We ran hybrid DFT (HSE06) on CdAs₂ in I4₁22, #98 and found that its computed widest gap near the Fermi level is 0.927 eV and its computed gap between filled and empty levels is 0.927 eV. Experiment gives it a band gap of 1.0 eV (approximate value, crystalline).

We ran vdW-DF2 on the (10-10) surface of Sc3Cu4Si2 in P-62m (5.5 Å film) (remark: doubtful: it includes the strain energy of another functional's geometry) and found that its surface energy is 1.43 J/m².

When Bi substituting for Ti (site 3 of 3) in Hf₂ZrTi₃N₆ in Cm, #8 (11.1% Bi substitution) is calculated with DFT (r2SCAN), the lattice constant a is 13.79 Å, the lattice constant b is 3.159 Å, the lattice constant c is 6.332 Å, the mean distance from the doped site to its 6 nearest neighbours is 2.355 Å and the change in volume per atom is 3.866 %.

When Al substituting for Mg in Ba₄Mg₃ in Cmmm, #65 (substituted fraction x = 1/12) is calculated with DFT (r2SCAN), the lattice constant a is 6.788 Å, the lattice constant b is 11.96 Å, the lattice constant c is 7.413 Å, the mean distance from the doped site to its 12 nearest neighbours is 3.703 Å and the change in volume per atom is -1.735 %.